(2,4-dimethylpentadienyl)(ethylcyclopentadienyl)ruthenium adsorbed on a full inhibitor layer of aniline (bound by aniline → C6H6N* + ½ H2; 1.9 per nm²) on clean Ru(0001) (1.57 nm² periodic slab model) was studied in r2SCAN+rVV10, where its d(H_ads–Ru_surf), shortest equals 2.53 Å, its precursor Ru height above the top non-hydrogen atom of the undisturbed layer equals 2.9 Å and its q<sub>Bader</sub> of the adsorbed molecule equals -0.02 e.